First-principles data

formula; space group; system; measured; method; result
SnSiO4; Pmn21; -1.2% biaxial strain in the (001) plane; -; DFT (PBE); "lattice parameter along the a axis 2.951 Å; b-axis lattice constant 9.078 Å; lattice parameter c 4.533 Å; ρ 5.765 g/cm^3; average nearest-neighbor distance ⟨d_NN⟩ 1.871 Å; minimum distance from Si to its nearest neighbors 1.784 Å"
rhombohedral PbSnSSe; R3m; -; -; DFT (PBEsol); "lattice parameter along the a axis 4.189 Å; lattice parameter c 20.52 Å; ρ 6.981 g/cm^3; average nearest-neighbor distance ⟨d_NN⟩ 2.925 Å; minimum distance from Sn to its nearest neighbors 2.886 Å; longest Sn–X distance (X = first-shell neighbor) 2.969 Å"
hexagonal Zr4Al3C6; P63/mmc; uniaxial strain ε = +3% along [0001]; -; DFT (r2SCAN); "lattice parameter along the a axis 3.332 Å; lattice parameter c 34.03 Å; ρ 5.256 g/cm^3; average nearest-neighbor distance ⟨d_NN⟩ 2.180 Å; minimum distance from C to its nearest neighbors 1.924 Å; longest C–X distance (X = first-shell neighbor) 2.416 Å"
InGaAl2N4; P-42m; -; -; DFT (PBE); "lattice parameter along the a axis 4.598 Å; lattice parameter c 4.593 Å; ρ 5.036 g/cm^3; average nearest-neighbor distance ⟨d_NN⟩ 1.960 Å; minimum distance from Ga to its nearest neighbors 1.993 Å; longest Ga–X distance (X = first-shell neighbor) 1.993 Å"
cubic Hf3NbS8; Pm-3m; at a pressure of 4.5 GPa; -; DFT (r2SCAN); "lattice parameter along the a axis 6.090 Å; ρ 6.506 g/cm^3; average nearest-neighbor distance ⟨d_NN⟩ 2.623 Å; average nearest-neighbor distance at the 4-coordinate S site 2.637 Å"
SrPbTi2O6; Pmm2; -; -; DFT (PBE); "lattice parameter along the a axis 3.821 Å; b-axis lattice constant 7.679 Å; lattice parameter c 4.721 Å; ρ 5.832 g/cm^3; average nearest-neighbor distance ⟨d_NN⟩ 1.997 Å"
trigonal TiSn2S3Se3; P3m1; under biaxial strain of -0.75% in the (0001) plane; -; PBE+D3(BJ); "lattice parameter along the a axis 3.632 Å; lattice parameter c 17.67 Å; ρ 5.085 g/cm^3; average nearest-neighbor distance ⟨d_NN⟩ 2.571 Å; minimum distance from Sn to its nearest neighbors 2.577 Å; longest Sn–X distance (X = first-shell neighbor) 2.672 Å"
TiPBr; -; nanosheet, uniaxial ΔL/L_0 = +3% along the in-plane direction orthogonal to a shortest lattice vector; -; DFT (PBEsol); "lattice parameter along the a axis 3.487 Å; b-axis lattice constant 4.959 Å; average nearest-neighbor distance ⟨d_NN⟩ 2.480 Å; thickness excluding van der Waals radii 5.470 Å; minimum distance from P to its nearest neighbors 2.429 Å; longest P–X distance (X = first-shell neighbor) 2.479 Å"
hexagonal SbNbTe4; P-6m2; at a pressure of 2 GPa; -; PBE+D3(BJ); "lattice parameter along the a axis 3.605 Å; lattice parameter c 13.96 Å; ρ 7.660 g/cm^3; average nearest-neighbor distance ⟨d_NN⟩ 2.905 Å; minimum distance from Sb to its nearest neighbors 3.030 Å; longest Sb–X distance (X = first-shell neighbor) 3.030 Å"
orthorhombic TiWO5; Pmc21; -; -; rev-vdW-DF2; "lattice parameter along the a axis 3.390 Å; b-axis lattice constant 11.64 Å; lattice parameter c 5.347 Å; ρ 4.904 g/cm^3; average nearest-neighbor distance ⟨d_NN⟩ 1.804 Å"
cubic strontium hafnium oxide; -; at a pressure of 5 GPa; "SrHfO3 (E2_1 (perovskite type), Pm-3m) at ambient pressure: a = 4.08 Å (listed as cubic, diffraction); SrHfO3 (perovskite) at ambient pressure: density 7.74 g/cm³ (from unit-cell volume)"; DFT (PBE); "lattice parameter along the a axis 4.116 Å; ρ 7.478 g/cm^3; average nearest-neighbor distance ⟨d_NN⟩ 2.229 Å; average nearest-neighbor distance at the 6-coordinate Hf site 2.058 Å"
w-indium mononitride; -; uniaxial strain ε = +2.4% along [0001]; unstrained InN (wurtzite, P63mc): a = 3.54, c = 5.71 Å, density 6.78 g/cm³; DFT (PBEsol); "lattice parameter along the a axis 3.510 Å; lattice parameter c 5.844 Å; ρ 6.864 g/cm^3; average nearest-neighbor distance ⟨d_NN⟩ 2.159 Å; minimum distance from In to its nearest neighbors 2.159 Å; longest In–X distance (X = first-shell neighbor) 2.178 Å"